Simulation summary

crystal & space group & system & functional & remark & result \\
\hline
ordered Zn$_{1.5}$Hg$_{0.5}$WO$_{4}$ & P1, triclinic & -2.4% strain applied along the [001] axis & DFT (PBEsol) & - & static dielectric constant κ 21 \\
Ga$_{2}$NP & P3m1, trigonal & (10-10)-plane biaxial strain: +2.4% & DFT (PBEsol) & doubtful & electron-phonon coupling strength λ 0.137; conduction-electron mean free path at 300 K 28.03 nm \\
KAgNaIrH$_{6}$ & F-43m, cubic & - & DFT (PBEsol) & - & effective mass of electrons 0.51 m_e \\
ordered GaTe$_{0.5}$S$_{0.5}$ & P6$_{3}$mc, hexagonal & - & PET-OMat-S+D3(BJ) (machine-learned potential) & - & lowest zone-centre optic mode frequency (negative when imaginary) 17.38 1/cm \\
HfCo2Ga & Fm-3m & -1% uniaxial strain along [111] & DFT (PBEsol) & - & density of states within about 0.2 eV of the Fermi energy 0.440 states/eV per atom; ⟨v$_{F}$⟩ 3.453 10⁵ m/s; spin polarisation in the vicinity of the Fermi level 58.61 %; largest local spin magnetic moment μ$_{spin}$ 0.563 Bohr magnetons; strain energy E$_{s}$ 1.100 meV atom⁻¹; uniaxial normal stress (compression negative) -2.711 GPa \\
AuRhF$_{4}$ & Cmmm, orthorhombic & - & rVV10 & - & formation energy per atom -1.2 eV per atom \\
ordered Ge$_{0.5}$Sn$_{0.5}$VC & P3m1, trigonal & - & DFT (PBEsol) & - & mean atomic volume 15 Å3/atom \\
RbMg$_{4}$Sb$_{3}$ & P4/mmm, tetragonal & - & DFT (PBEsol) & doubtful & static dielectric constant κ 16 \\